formula	space group	functional	result
TlLiP2O7	P21	HSE06	computed band gap 4.26 eV
AgNiY2	Amm2	r2SCAN	resistivity times mean free path along worst axis 25.6 ×10⁻¹⁶ Ω m²
Y2AlSi2	Immm	r2SCAN	interband ε2 (3 eV) 15; interband ε2 (5 eV) 9.3
Nb2O3F3	R-3m	r2SCAN	colour CIELAB (L*) 20; colour CIELAB (a*) 35; colour CIELAB (b*) -17; colour CIELAB (C*) 39